DFT results

Within PBEsol on HSE06 geometries, La on Hf's site in HfO2 [Pca21] (charge +2, spin 3/2, about C1 symmetry, nucleus: O with 2 Hf at 2.01 to 2.12 Å, 1 O at 2.29 Å and 1 La at 2.48 Å, 2.29 Å from the atom with the most spin) (remark: a lower, rearranged state exists; the ground state is unsure; the defect's images may have set the spin's place; the electron may be partly the host's own) is found to have a ¹⁷O hyperfine coupling (Axx + Ayy + Azz)/3 of -9.47 MHz, a ¹⁷O anisotropic HFCC A_aniso (A∥ = A_iso + 2A_aniso) of -17.5 MHz, a ¹⁷O quadrupole coupling constant of -5.13 MHz and a Voronoi atomic spin population ρ of 0.347 electrons.

A silicon dopant on an aluminum site paired with a nitrogen dopant on an oxygen site (Si_Al–N_O) in α-Al2O3 (charge +1, spin 1/2, about C1 symmetry, nucleus: O with 4 Al at 1.85 to 2.03 Å, 2.72 Å from the atom with the most spin) was studied in r2SCAN on HSE06 geometries (remark: in a test radical the isotropic part was over 25% off the all-electron value), where its ¹⁷O hyperfine coupling (Axx + Ayy + Azz)/3 equals -13.9 MHz and its ¹⁷O anisotropic HFCC A_aniso (A∥ = A_iso + 2A_aniso) equals -7.28 MHz.